First-principles data

compound	symmetry	system	theory	remark	result	observed
Sc2SeTe2	-	sheet, +2.4% uniaxial strain in its plane, at right angles to a shortest lattice vector	GGA-PBE	doubtful	mean electron effective mass 0.57 m_e	-
Al2InGa3N3Sb3	P31m	-	GGA-PBEsol	-	calculated band gap 0.00 eV	-
Ti2CrN3	P-3m1	+4.5% uniaxial strain along [0001]	GGA-PBEsol	-	net magnetic moment 0.38 μB/atom	-
magnesium silicon nitride	P3m1	-	GW (G₀W₀@PBE)	-	calculated band gap 2.76 eV	MgSiN2 (Pna21): band gap = 5.6 eV (X-ray emission and absorption)
TaW5N6	P-6m2	-	GGA-PBE	-	volume 10.4 Å³/atom	-
Fe3SSe2	P4/nmm	+0.8% equibiaxial strain in (001)	rev-vdW-DF2	-	net magnetic moment 0.01 μB/atom	-
In8As5Sb3	Pm	(100) in-plane biaxial strain of +3%, no out-of-plane cell relaxation	GGA-PBE	-	calculated band gap 0.00 eV	-
HfCoNiSi2	I-4m2	-	GGA-PBE	-	net magnetic moment 0.10 μB/atom	-